First-principles data

alpha-iron tetraphosphide (010) in P2₁/c, no. 14, 2 P termination above Fe, 2 P, 2 P, Fe, 2 P, 2 P and Fe; r2SCAN meta-GGA; unoccupied surface-state position below the conduction band edge 0.48 eV; direction-averaged surface stress (tensile positive) 0.9 N/m
C6H12N2NiO6 in P21, (101) surface, ending in H (out of CH) over OH3 (out of CONH3), H, half a plane of H, H, CN (out of CONH3), CN, CH, 2 H, C (out of CH) and Ni; r²SCAN+U+rVV10; unoccupied surface-state position below the conduction band edge 0.40 eV; direction-averaged surface stress (tensile positive) 0.0 N/m
dipotassium tetrachlorocobaltate (001) in P2₁/c, no. 14, K termination above Cl; r²SCAN+U+rVV10; unoccupied surface-state position below the conduction band edge 0.15 eV; direction-averaged surface stress (tensile positive) 0.0 N/m
Cr2SnTeO8 in Cmmm, (100) surface, ending in 2 O over Cr2SnTeO4; r²SCAN+U; unoccupied surface-state position below the conduction band edge 0.42 eV; direction-averaged surface stress (tensile positive) -0.1 N/m
CoSb₂S₂O₄F₁₂ (010) in P1̄, no. 2, F termination above F and S; r²SCAN+U+rVV10; unoccupied surface-state position below the conduction band edge 0.20 eV; direction-averaged surface stress (tensile positive) 0.2 N/m
BaMg₂B₂O₆ (010) in P1̄, no. 2, O termination above O and MgB; r2SCAN meta-GGA; unoccupied surface-state position below the conduction band edge 0.11 eV; direction-averaged surface stress (tensile positive) 0.7 N/m
Sr₃SiO (100) in Pnma, no. 62, 2 Sr termination above Si; r²SCAN+rVV10; unoccupied surface-state position below the conduction band edge 0.37 eV; direction-averaged surface stress (tensile positive) 0.8 N/m
Cr₂Te₄O₁₁ (001) in P2₁/c, no. 14, O termination above O and Te; r²SCAN+U; unoccupied surface-state position below the conduction band edge 0.87 eV; direction-averaged surface stress (tensile positive) 0.2 N/m
Ni₂Ge₃O₈ (100) in C2/m, no. 12, Ni termination above 2 O; r²SCAN+U; unoccupied surface-state position below the conduction band edge 0.25 eV; direction-averaged surface stress (tensile positive) -1.3 N/m
MnSrLi₃N₃ (0001) in R3̄, no. 148, 3 Li termination above 3 N; r2SCAN meta-GGA; unoccupied surface-state position below the conduction band edge 0.27 eV; direction-averaged surface stress (tensile positive) 1.5 N/m
MgCaLiSiN₃ (111̄) in C2/m, no. 12, CaN termination above LiMg; r2SCAN meta-GGA; unoccupied surface-state position below the conduction band edge 1.63 eV; direction-averaged surface stress (tensile positive) 1.5 N/m
cubic Hf3N4 in I-43d, (110) surface, ending in half a plane of Hf over HfN; r2SCAN meta-GGA; unoccupied surface-state position below the conduction band edge 0.37 eV; direction-averaged surface stress (tensile positive) -2.6 N/m